Computed values

crystal & case & theory & remark & result \\
\hline
amorphous InGaO_x (In/Ga = 2/1) & O atom (bonded to 1 In and 2 Ga; to 2 In and 2 Ga without the defect; 2.84 Å from the defect) at an O vacancy (charge +2; the missing O was bonded to 1 In and 2 Ga; nearest metals Ga at 2.1 Å, In at 2.2 Å, Ga at 2.6 Å, Ga at 2.8 Å and In at 3.6 Å) & r²SCAN & not checked against measurements; a learned potential made the glass; includes a lasting rearrangement of the glass; without the cell's charged background, about 0.2 eV higher per unit of positive charge; with the core hole its sign may differ & initial-state O 1s binding-energy shift (relative to its element's mean in the defect-free film) 0.23 eV; initial-state O 1s binding-energy shift (relative to the same atom without the defect) -0.24 eV \\
amorphous GaZnO_x (Ga/Zn = 5/1) & O atom (bonded to 3 Ga; 3.39 Å from the defect) at an O vacancy holding one H (charge -1; as H on metal; the missing O was bonded to 2 Ga and 1 Zn; nearest metals Ga at 1.6 Å, Ga at 1.6 Å, Zn at 2.3 Å, Ga at 2.9 Å and Ga at 3.1 Å) & r²SCAN & not checked against measurements; a learned potential made the glass; metals trap two of the electrons; without the cell's charged background, about 0.2 eV higher per unit of positive charge; with the core hole its sign may differ & initial-state O 1s binding-energy shift (relative to its element's mean in the defect-free film) -0.20 eV; initial-state O 1s binding-energy shift (relative to the same atom without the defect) 0.13 eV \\
amorphous InZnO_x (In/Zn = 5/1) & O atom (bonded to 4 In; 2.87 Å from the defect) at an O vacancy (charge +2; the missing O was bonded to 3 In; nearest metals In at 2.3 Å, In at 2.5 Å, In at 2.8 Å, In at 3.2 Å and In at 3.2 Å) & r²SCAN & not checked against measurements; a learned potential made the glass; without the cell's charged background, about 0.2 eV higher per unit of positive charge; with the core hole its sign may differ & initial-state O 1s binding-energy shift (relative to its element's mean in the defect-free film) 0.16 eV; initial-state O 1s binding-energy shift (relative to the same atom without the defect) 0.45 eV \\
amorphous In-Ga-Zn-O (In:Ga:Zn = 1:3:6) & O atom (bonded to 1 Ga and 3 Zn; to 1 Ga and 2 Zn without the defect; 3.19 Å from the defect) at interstitial H (charge +1; as a hydroxyl; nearest metals Zn at 2.4 Å, Zn at 2.4 Å, Zn at 2.6 Å, Ga at 2.8 Å and Zn at 2.8 Å) & r²SCAN & not checked against measurements; a learned potential made the glass; includes a lasting rearrangement of the glass; without the cell's charged background, about 0.2 eV higher per unit of positive charge; with the core hole its sign may differ & initial-state O 1s binding-energy shift (relative to its element's mean in the defect-free film) -0.30 eV; initial-state O 1s binding-energy shift (relative to the same atom without the defect) 0.18 eV \\
amorphous InGaO_x (In/Ga = 1/1) & O atom (neighbours In at 2.04 Å (which has 6 O), In at 2.08 Å (7 O), In at 2.10 Å (3 O); 2.97 Å from the defect) at an O vacancy with one H 2.5 Å away (charge -1; as H on metal; the missing O was bonded to 3 In; the metals nearest to the vacant site are In at 1.6 Å, In at 1.9 Å, In at 2.2 Å, Ga at 3.2 Å and In at 3.5 Å) & r²SCAN & not checked against measurements; a learned potential made the glass; metals trap two of the electrons, and in HSE06 such forms are almost never as stable as charge +1; without the cell's charged background, about 0.2 eV higher per unit of positive charge; with the core hole its sign may differ & initial-state O 1s binding-energy shift (relative to its element's mean in the defect-free film) -0.42 eV; initial-state O 1s binding-energy shift (relative to the same atom without the defect) -0.48 eV \\
am-Ga$_2$O$_3$ & O atom (bonded to 3 Ga; 2.71 Å from the defect) at interstitial H (charge -1; as a hydroxyl; nearest metals Ga at 2.5 Å, Ga at 2.6 Å, Ga at 2.9 Å, Ga at 3.2 Å and Ga at 3.2 Å) & r²SCAN & not checked against measurements; a learned potential made the glass; it may ionize in a larger cell; metals trap two of the electrons; without the cell's charged background, about 0.2 eV higher per unit of positive charge; with the core hole its sign may differ & initial-state O 1s binding-energy shift (relative to its element's mean in the defect-free film) -0.02 eV; initial-state O 1s binding-energy shift (relative to the same atom without the defect) -0.05 eV \\
amorphous InGaO_x (In/Ga = 3/1) & O atom (bonded to 2 In and 1 Ga; 3.89 Å from the defect) at interstitial H (charge -1; as a hydroxyl; nearest metals In at 2.4 Å, Ga at 2.6 Å, In at 2.6 Å, In at 2.7 Å and In at 2.8 Å) & r²SCAN & not checked against measurements; a learned potential made the glass; it may ionize in a larger cell; metals trap two of the electrons, and in HSE06 such forms are almost never as stable as charge +1; without the cell's charged background, about 0.2 eV higher per unit of positive charge; with the core hole its sign may differ & initial-state O 1s binding-energy shift (relative to its element's mean in the defect-free film) -0.41 eV; initial-state O 1s binding-energy shift (relative to the same atom without the defect) -0.09 eV \\
amorphous In-Zn oxide (In:Zn = 1:1) & O atom (bonded to 3 In; 3.32 Å from the defect) at an O vacancy with one H 2.3 Å away (charge -1; as H on metal; the missing O was bonded to 1 In and 3 Zn; the metals nearest to the vacant site are In at 1.9 Å, Zn at 2.0 Å, Zn at 2.2 Å, Zn at 2.2 Å and In at 3.0 Å) & r²SCAN & not checked against measurements; a learned potential made the glass; it may ionize in a larger cell; metals trap two of the electrons, and in HSE06 such forms are almost never as stable as charge +1; without the cell's charged background, about 0.2 eV higher per unit of positive charge; with the core hole its sign may differ & initial-state O 1s binding-energy shift (relative to its element's mean in the defect-free film) -0.62 eV; initial-state O 1s binding-energy shift (relative to the same atom without the defect) -0.17 eV \\
amorphous Ga-Zn oxide (Ga:Zn = 2:1) & O atom (bonded to 2 Ga and 2 Zn; 2.42 Å from the defect) at interstitial H (charge -1; as H on metal; nearest metals Ga at 1.7 Å, Zn at 1.8 Å, Ga at 2.2 Å, Zn at 3.0 Å and Ga at 3.1 Å) & r²SCAN & not checked against measurements; a learned potential made the glass; usually not the lowest form at this charge; without the cell's charged background, about 0.2 eV higher per unit of positive charge; with the core hole its sign may differ & initial-state O 1s binding-energy shift (relative to its element's mean in the defect-free film) -0.42 eV; initial-state O 1s binding-energy shift (relative to the same atom without the defect) -0.38 eV \\
amorphous In-Ga-Zn-O (In:Ga:Zn = 3:2:1) & O atom (bonded to 1 In and 2 Ga; 2.99 Å from the defect) at interstitial H (charge -1; as a hydroxyl; nearest metals Ga at 2.5 Å, In at 2.7 Å, In at 2.9 Å, In at 2.9 Å and In at 3.0 Å) & r²SCAN & not checked against measurements; a learned potential made the glass; it may ionize in a larger cell; metals trap two of the electrons, and in HSE06 such forms are almost never as stable as charge +1; includes a lasting rearrangement of the glass; without the cell's charged background, about 0.2 eV higher per unit of positive charge; with the core hole its sign may differ & initial-state O 1s binding-energy shift (relative to its element's mean in the defect-free film) -0.35 eV; initial-state O 1s binding-energy shift (relative to the same atom without the defect) 0.06 eV \\
amorphous In-Ga-Zn-O (In:Ga:Zn = 5:1:6) & O atom (bonded to 1 In and 3 Zn; 2.78 Å from the defect) at an O vacancy with one H 2.0 Å away (charge -1; as H on metal; the missing O was bonded to 1 In, 1 Ga and 1 Zn; the metals nearest to the vacant site are Zn at 1.6 Å, Ga at 1.7 Å, In at 2.3 Å, Zn at 3.4 Å and In at 3.4 Å) & r²SCAN & not checked against measurements; a learned potential made the glass; it may ionize in a larger cell; metals trap two of the electrons, and in HSE06 such forms are almost never as stable as charge +1; without the cell's charged background, about 0.2 eV higher per unit of positive charge; with the core hole its sign may differ & initial-state O 1s binding-energy shift (relative to its element's mean in the defect-free film) 0.06 eV; initial-state O 1s binding-energy shift (relative to the same atom without the defect) -0.17 eV \\
amorphous In-Ga-Zn-O (In:Ga:Zn = 1:4:1) & O atom (neighbours Ga at 1.86 Å (which has 4 O), In at 2.05 Å (5 O), In at 2.16 Å (5 O)), no defects, quench #7 & r²SCAN & not checked against measurements; a learned potential made the glass & initial-state O 1s binding-energy shift (relative to its element's mean in the defect-free film) 0.17 eV \\
amorphous In-Ga-Zn-O (In:Ga:Zn = 2:3:1) & O atom (bonded to 1 In and 2 Ga; 2.30 Å from the defect) at interstitial H (charge +1; as a hydroxyl; nearest metals Ga at 2.4 Å, In at 2.5 Å, Ga at 2.5 Å, Ga at 2.8 Å and Ga at 3.0 Å) & r²SCAN & not checked against measurements; a learned potential made the glass; includes a lasting rearrangement of the glass; without the cell's charged background, about 0.2 eV higher per unit of positive charge; with the core hole its sign may differ & initial-state O 1s binding-energy shift (relative to its element's mean in the defect-free film) -0.33 eV; initial-state O 1s binding-energy shift (relative to the same atom without the defect) -0.06 eV \\
amorphous In-Ga oxide (In:Ga = 1:5) & O atom (bonded to 2 Ga; 3.86 Å from the defect) at interstitial H (charge +1; as a hydroxyl; nearest metals Ga at 2.5 Å, Ga at 2.6 Å, In at 2.7 Å, Ga at 3.2 Å and Ga at 3.4 Å) & r²SCAN & not checked against measurements; a learned potential made the glass; includes a lasting rearrangement of the glass; without the cell's charged background, about 0.2 eV higher per unit of positive charge; with the core hole its sign may differ & initial-state O 1s binding-energy shift (relative to its element's mean in the defect-free film) -0.73 eV; initial-state O 1s binding-energy shift (relative to the same atom without the defect) -0.25 eV \\
amorphous GaZnO_x (Ga/Zn = 1/5) & O atom (bonded to 1 Ga and 3 Zn; 2.86 Å from the defect) at an O vacancy holding one H (charge +1; as H on metal; the missing O was bonded to 1 Ga and 2 Zn; nearest metals Zn at 1.7 Å, Zn at 1.9 Å, Ga at 2.4 Å, Zn at 2.8 Å and Zn at 2.8 Å) & r²SCAN & not checked against measurements; a learned potential made the glass; without the cell's charged background, about 0.2 eV higher per unit of positive charge; with the core hole its sign may differ & initial-state O 1s binding-energy shift (relative to its element's mean in the defect-free film) 0.58 eV; initial-state O 1s binding-energy shift (relative to the same atom without the defect) 0.01 eV \\
amorphous In-Ga-Zn-O (In:Ga:Zn = 3:1:1) & O atom (bonded to 2 In and 1 Ga; 3.59 Å from the defect) at interstitial H (charge -1; as H on metal; nearest metals In at 1.9 Å, In at 2.2 Å, Ga at 2.8 Å, Zn at 2.9 Å and In at 2.9 Å) & r²SCAN & not checked against measurements; a learned potential made the glass; usually not the lowest form at this charge; without the cell's charged background, about 0.2 eV higher per unit of positive charge; with the core hole its sign may differ & initial-state O 1s binding-energy shift (relative to its element's mean in the defect-free film) -0.03 eV; initial-state O 1s binding-energy shift (relative to the same atom without the defect) 0.00 eV \\